DFT results

clean (-111) surface of monoclinic ZrO2, ordered monolayer of the amine C8H19N (R-NH2 → RNH2*, R = octyl), 2-molecule cell, 4.51 molecules/nm²; r2SCAN+rVV10 on rev-vdW-DF2 geometries (remark: not checked against measurements); reaction energy per molecule (from the uncoated surface and the gas, negative if favourable): -1.66 eV
bare Cu(100), ordered monolayer of the phosphonic acid C18H39O3P (R-PO(OH)2 → RPO3H* + ½ H2, R = octadecyl), 3.94 molecules per nm², 1 per cell; BEEF-vdW on rev-vdW-DF2 geometries (remark: not checked against measurements); reaction energy per molecule (from the uncoated surface and the gas, negative if favourable): -2.26 eV; work function of the uncoated surface: 4.77 eV
bare anatase TiO2(101), ordered monolayer of the carboxylic acid C9H18O2 (R-COOH → RCOO* + H*, R = octyl, H* on a surface anion), 3.45 molecules per nm², 2 per cell; BEEF-vdW on rev-vdW-DF2 geometries (remark: not checked against measurements; protons moved, so the layer isn't quite the equation's product); reaction energy per molecule (from the uncoated surface and the gas, negative if favourable): -1.46 eV
bare Mo(110) surface, ordered monolayer of the phosphonic acid C8H19O3P (R-PO(OH)2 → RPO3* + H2, R = octyl), 2-molecule cell, 4.09 molecules/nm²; BEEF-vdW on rev-vdW-DF2 geometries (remark: not checked against measurements); reaction energy per molecule (from the uncoated surface and the gas, negative if favourable): -3.38 eV; work function of the uncoated surface: 4.80 eV